DFT results

1. Ir(111)-(2×2)-O (θ = 1/4, fcc sites), surface Ir atom (bonded to H and 9 Ir, and to Si of the adsorbate; 1.1 Å below the adsorbate-free surface's top heavy atom; one of 4 alike) beside reacted Si2H6 (split into HOSi (with O from the slab, on Ir), 4 × H (on Ir) and SiH (on Ir and O)), at a coverage of 0.98/nm²: r2SCAN ΔSCF on r2SCAN+rVV10 geometries (remark: its lab check passed, but had no case like this; other products may be lower) binding energy Eb of the iridium 4f7/2 level with respect to the Fermi energy after calibration to one experimental line 60.73 eV, binding energy offset of the iridium 4f7/2 photoemission peak from the substrate's own peak -0.07 eV, initial-state component of the Ir 4f7/2 binding energy shift with respect to the substrate line -0.40 eV, ΔBE_final(Ir 4f7/2) vs. substrate peak 0.33 eV